Calculated properties

amorphous HfO2 surface with an OH density of 6.7 nm⁻², reaction C6H6N* + H2O → aniline + OH* at a full inhibitor layer of aniline (bound by aniline + OH* → C6H6N* + H2O; 4.2 per nm²), supercell area of 1.19 nm² by r2SCAN+rVV10 (remark: one patch of a glass that a learned potential made) -> H–N separation at the saddle point for the bond that forms 1.03 Å, O–Hf separation at the saddle point for the bond that forms 2.76 Å, dTS(O–H) of the bond cleaved in the reaction 1.67 Å, N-Hf interatomic distance at the TS geometry (shorter of two bonds broken in the reaction) 2.92 Å, longer of the two scissile N–Hf bond lengths in the TS geometry 4.49 Å, lower bound on the magnitude of the imaginary vibrational frequency at the transition state 79 cm^-1
clean (110) surface of molybdenum, MoO2Br2 adsorbed on a full inhibitor layer of butanethiol (bound by BuSH → C4H9S* + ½ H2; 5.9 per nm²), supercell area of 1.54 nm² by r2SCAN+rVV10 (remark: it binds more strongly between the inhibitors; the adsorbed precursor is ionized, so this holds only at about one per cell) -> closest Mo···H contact, Mo of the molecule to H of an inhibitor 3.07 Å, z-position of the precursor Mo relative to the top heavy atom of the undisturbed layer 2.9 Å, net Bader charge of the adsorbed molecule -0.45 e